[DFT (r2SCAN)] tetragonal Pt7YGe2 in I4/mmm: formation energy = -0.71 eV per atom
[r2SCAN+U] tetragonal Cu2GdNaF8 in I422: formation energy = -2.93 eV per atom